DFT results

compound & symmetry & theory & percentage of solar radiation absorbed by an opaque slab [%] & T_vis of a 10 nm film [%] & hyperbolic bandwidth [eV] & average imaginary part of the interband relative permittivity (800–2500 nm) \\
\hline
YSbAs₂ & Pm, No. 6 & r2SCAN+rVV10 & 47 & 16 & 0.00 & 19 \\
CoCrN₂ & I-42d, No. 122 & r²SCAN & 52 & 32 & 0.00 & 25 \\